Task: estimate the r²SCAN+rVV10 result for Y3S5 (P21).
Answer: calculated VBM–CBM gap 1.01 eV

Q: What does r²SCAN+U give for NiSbO3 (R-3, #148)?
A: The formation energy per atom is -1.24 eV/atom.

Q: What does r²SCAN+rVV10 give for Cr2InAs3 (Pmm2, #25)?
A: The density ρ is 6.12 g/cc, the E_compound − E_competing phases is 106 meV atom⁻¹, the E_coh is 3.51 eV/atom and the DOS(EF) is 0.25 per eV per atom.

Q: What does r2SCAN meta-GGA give for a (1 3 0)-oriented Nb4As3 surface (Cmcm, #63)?
A: The surface energy per unit area is 1.65 J m⁻².

Task: estimate the r²SCAN+rVV10 result for Cu5AgP2 (P-4).
Answer: formation energy per atom -0.02 eV/atom

Task: estimate the HSE06 hybrid DFT result for AgBS2 (I-42d, #122).
Answer: calculated smallest direct gap 3.14 eV

Task: estimate the the learned potential PET-MAD, at its own relaxed structure and not DFT's result for BeSnN2 (P-4m2, #115).
Answer: equilibrium volume predicted by a machine-learned interatomic potential 11.16 Å³/atom, MLFF-predicted E_form after MLFF relaxation -0.399 eV/atom and machine-learned force field energy above the hull of competing phases at MLFF-optimised geometries 113 meV atom⁻¹

Q: What does r²SCAN+U give for AlMo(BO3)2 (R32, #155)?
A: The formation energy per atom is -2.70 eV/atom.

Task: estimate the r²SCAN+rVV10 result for WSbO5 (P-1, #2).
Answer: mean atomic volume 12.4 Å³/atom

Task: estimate the r2SCAN meta-GGA result for Ag2HfTiO5 (P1, #1).
Answer: magnetic moment per atom 0.00 μ_B/atom

Q: What does r2SCAN meta-GGA give for holmium oxybromide (P4/nmm, #129)?
A: The ε∞ (r2SCAN) is 3.97.

Q: What does r²SCAN+U give for Cu5FeSc4Al2O13 (P-6m2)?
A: The density ρ is 4.60 g/cc and the E_compound − E_competing phases is 92 meV atom⁻¹.

Task: estimate the r2SCAN meta-GGA result for VRhGa2 (P21).
Answer: density ρ 8.38 g/cc, E_compound − E_competing phases 105 meV atom⁻¹, E_coh 4.36 eV/atom and DOS(EF) 0.06 per eV per atom

Q: What does r²SCAN+rVV10 give for Ca5CAs2 (Pmc2_1, #26)?
A: The calculated smallest direct gap is 0.18 eV.

Q: What does r2SCAN meta-GGA give for MnAl2Sn (P-1)?
A: The density ρ is 4.81 g/cc, the E_compound − E_competing phases is 48 meV atom⁻¹, the E_coh is 3.57 eV/atom and the DOS(EF) is 0.29 per eV per atom.

Q: What does G0W0 from r²SCAN (with r²SCAN's spin-orbit coupling added) give for bismuth vanadate (P2_1/m, #11)?
A: The calculated smallest direct gap from G0W0 with spin-orbit coupling is 2.53 eV and the calculated minimum direct gap minus fundamental gap from G0W0 with spin-orbit coupling is 0.36 eV.

Q: What does r2SCAN meta-GGA give for CoVMoN4 (P4_122, #91)?
A: The density ρ is 6.31 g/cc and the E_coh is 5.27 eV/atom.

Q: What does r2SCAN meta-GGA give for PtAu2ZrO5 (Pnma)?
A: The formation energy per atom is -1.42 eV/atom.

Q: What does r²SCAN+U+rVV10 give for CrVF8 (C2/m, #12)?
A: The largest site-resolved magnetic moment is 1.59 μB, the magnetization is 0.10 T and the FM stabilisation energy against the most favourable competing order is -7 meV per magnetic atom.

Task: estimate the DFT (PBEsol) result for Li2CuScN2 (P-4m2, #115).
Answer: magnetic moment per atom 0.00 μ_B/atom

Q: What does r2SCAN meta-GGA give for Pt2CrTe2 (R3m, #160)?
A: The magnetic moment per atom is 0.00 μ_B/atom.

Task: estimate the r2SCAN meta-GGA result for Fe8Ge (I4/mmm).
Answer: magnetic moment per atom 2.36 μ_B/atom

Q: What does AFQMC on cohesion (with the RPA's size correction) give for ordered CuGa0.5Al0.5S2 (I-4, #82)?
A: The atomisation energy per atom calculated with AFQMC is 4.13 eV/atom and the fraction of the cohesive energy due to electron correlation is 41 %.

Q: What does r²SCAN+rVV10 give for NaGaSe2 (I4/mcm, #140)?
A: The relative mass taken up as O2 in the first step is 6.8 %.